DFT results

| Crystal | Case | Functional | Remark | Hf 4f7/2 core-level shift with respect to the substrate line [eV] | Initial-state component of the Hf 4f7/2 binding energy shift with respect to the substrate line [eV] | Final-state contribution to the Hf 4f7/2 core-level shift relative to the substrate peak [eV] |
|---|---|---|---|---|---|---|
| amorphous HfO$_{2}$ with a surface OH density of 6.7 nm⁻² | surface Hf atom (bonded to 6 O, and to F of the adsorbate; 3.1 Å below the adsorbate-free surface's top heavy atom) beside reacted ClF3 (split into ClF (with no bond to the surface) and 2 × F (on Hf)), areal coverage of 0.84 per square nanometer | r2SCAN ΔSCF on r2SCAN+rVV10 geometries | its lab check passed, but had no case like this; one small patch, and a learned potential made the glass; other products may be lower; less sure for a transition metal in a compound | 0.28 | 0.13 | 0.15 |